First-principles data

At the r2SCAN level, a neutral Ga-on-Mg antisite in Ca2Mg3Ga (R-3m) (24-atom cell) shows an average displacement of first-nearest-neighbor atoms away from the defect site of -0.044 Å and a maximum host-atom displacement of 0.092 Å.